Computed values

compound, space group, case, theory, N(E) within ~0.4 eV of EF [states/eV per atom]
tetragonal CuRh2Se4, "I4_1/amd, #141", "neutral Se(i) defect, simulation box of 28 atoms", DFT (PBEsol), 0.418